Calculated properties

NiSe4 in P21 was studied in r2SCAN+rVV10, where its magnetic moment equals 0.00 μB/atom.
MgReO3 in P-1 was studied in HSE06, where its magnetic moment equals 0.00 μB/atom.
Within r2SCAN+U, CsTlFeCrVO5(PO4) in C2/m is found to have a magnetic moment of 0.00 μB/atom.
Within r2SCAN+rVV10, low-temperature red lead is found to have a magnetic moment of 0.00 μB/atom.